We ran PET-OMat-S (machine-learned potential) on a neutral selenium-on-mercury antisite defect in Hg2Zn3S4Se [I-4m2] (30-atom cell, μi = μi(pure element)) and found that its defect formation energy is 1.72 eV. We ran BEEF-vdW on the neutral nitrogen vacancy (next to 2 Hf and 4 Zr) in Hf2Zr2N3 [P-1] (28-atom cell, μi = μi(pure element)) (remark: doubtful: it includes the strain energy of another functional's geometry) and found that its defect formation energy is 3.42 eV. We ran r²SCAN+rVV10 on the neutral phosphorus vacancy in Ti4P3 [I-43d] (P-rich case, periodic cell with 28 atoms) and found that its defect formation energy is 3.08 eV. We ran HSE on a neutral arsenic-on-gallium antisite defect in In5Ga3As8 [P3m1] (32-atom cell, μi = μi(pure element)) (remark: doubtful: it includes the strain energy of another functional's geometry) and found that its defect formation energy is 2.13 eV. We ran HSE on the neutral copper vacancy in Ag7Cu [Cmmm] (calculated in a cell of 32 atoms) and found that its N(E) within ~0.4 eV of EF is 0.217 states/eV per atom. When hafnium on the scandium site in ScTiCu4Al2 [Fddd] (1/4 substitution) is calculated with GGA-PBEsol, the N(E) within ~0.4 eV of EF is 0.339 states/eV per atom. We ran HSE12s+SOC on Sr2Ni [P-1] and found that its calculated band gap is 0.00 eV. When MgLu2Ge2(100) [P4/mbm] (14.1 Å thick film) is calculated with r²SCAN, the N(E) within ~0.2 eV of EF is 0.292 states/eV per atom. We ran r²SCAN on NbCrTe5 [P21/m] and found that its volume is 28.8 Å^3/atom. When a neutral Pd-on-Sc antisite (14-fold site) in Sc4PdAu2Ga [R-3m] (32-atom cell) is calculated with r²SCAN, the average outward relaxation of the first-neighbor shell around the defect is -0.009 Å and the maximum host-atom displacement Δr_max is 0.298 Å. When Ir3Co [I4/mmm] is calculated with GGA-PBEsol, the calculated band gap is 0.00 eV. We ran GGA-PBEsol on fluorine on the nitrogen site (next to 2 Hf, 2 Ti and 2 V) in Hf2Ti3VN6 [Pm] (1/12 substitution) (remark: doubtful: the cell isn't fully relaxed) and found that its ΔE_sub is -0.24 eV. We ran HSE on rhodium on the cobalt site (site 1 of 2) in MgCo6Zn6 [C2/m] (1/12 substitution) and found that its N(E) within ~0.4 eV of EF is 0.239 states/eV per atom, its spin polarization around the Fermi energy is 18.19 %, its net μ_spin per cell is 18.77 μB and its largest local magnetic moment (spin contribution) is 1.895 μB. We ran r²SCAN on hafnium on the nickel site (site 1 of 2) in SrNi4O8 [R-3m] (1/8 substitution) and found that its N(E) within ~0.4 eV of EF is 0.309 states/eV per atom, its spin polarization around the Fermi energy is 67.13 %, its net μ_spin per cell is 3.985 μB and its largest local magnetic moment (spin contribution) is 0.902 μB. We ran r²SCAN on Sc3O [P63/mcm] and found that its unit-cell parameter a is 5.642 Å and its lattice constant c is 5.319 Å. When MgRhCuSn(110) [F-43m] (11.1 Å thick film) is calculated with r²SCAN, the average distance from each atom to its closest neighbor is 2.659 Å, the film thickness t from the outermost nuclear positions is 9.270 Å and the shortest interatomic distance is 2.570 Å. We ran PET-OMat-S (machine-learned potential) on MgCdTe2 [P4/mmm] and found that its volume is 27.9 Å^3/atom. We ran HLE16 on GaB2P2Sb(11-20) [P3m1] (3.6 Å thick film) and found that its electron affinity (EA) is 4.76 eV. We ran GGA-PBEsol on Pt7In3 [P-1] and found that its N(E) within ~0.4 eV of EF is 0.537 states/eV per atom. When LaTiNi2Ge2(11-20) [P-3m1] (4.1 Å thick film) is calculated with r²SCAN, the WF is 3.82 eV. We ran HISS on ZrTa2NbN4(11-20) [P-6m2] (4.5 Å thick film) and found that its WF is 4.07 eV. We ran LDA on the (010) surface of Mg3SSe2 [Cc] (18.6 Å film) and found that its E_vac − E_VBM is 6.38 eV. When MgLa2YCo [P4/mmm] is calculated with r²SCAN, the unit-cell parameter a is 5.199 Å and the lattice constant c is 5.580 Å. When the neutral strontium vacancy in Sr2AuSb [P4/mmm] (32-atom cell, μi = μi(pure element)) is calculated with HSE (remark: doubtful: it includes the strain energy of another functional's geometry), the defect formation energy is 2.57 eV. When a freestanding sheet of Hf3TiS5Se3 [Cm] (1-layer) is calculated with LDA, the electron effective mass is 0.54 m_0. We ran r²SCAN+D3(BJ) on phosphorus on the sulfur site in Ga4Se3S [C2/m] (1/4 substitution) and found that its unit-cell parameter a is 32.03 Å, its b-axis lattice constant is 3.732 Å, its lattice constant c is 6.466 Å, its mean dopant-site bond length (CN = 3) is 2.309 Å and its volumetric strain based on volume per atom is -0.601 %. We ran r²SCAN on the (010) surface of W7Ag [Cmmm] (8.9 Å film) and found that its N(E) within ~0.2 eV of EF is 0.692 states/eV per atom. When a neutral selenium-on-copper antisite defect in CuGePSe [R3m] (calculated in a cell of 28 atoms) is calculated with HSEsol, the N(E) within ~0.4 eV of EF is 0.233 states/eV per atom. When Fe substituting for Co (9-fold site) in Y6Co2Zn [Immm] (1 in 8) is calculated with HSE (remark: doubtful: the cells may be in different spin or electronic states, so their differences needn't come from the stated change), the ΔE_sub is -2.91 eV. We ran PET-OMat-S (machine-learned potential) on Ba3SrNi2O8 [Amm2] and found that its polycrystalline shear modulus in the Voigt-Reuss-Hill approximation is 40.73 GPa, its E_VRH is 105.2 GPa, its max. Γ phonon freq. (computed cell) is 433.7 cm^-1, its mixing energy relative to Ba2NiO4 and Sr2NiO4 in the I4/mmm structure is 9.559 meV per atom, its Poisson's ratio (Hill) is 0.291 and its longitudinal sound speed in the polycrystalline material is 4.849 km s⁻¹. When FrZnI3(010) [Cmc21] (22.1 Å thick film) is calculated with r²SCAN, the electron affinity (EA) is 2.58 eV. We ran HSE03 on TiRhCu(110) [I4mm] (4.4 Å thick film) (remark: doubtful: it includes the strain energy of another functional's geometry) and found that its γ_surf is 1.89 J m⁻².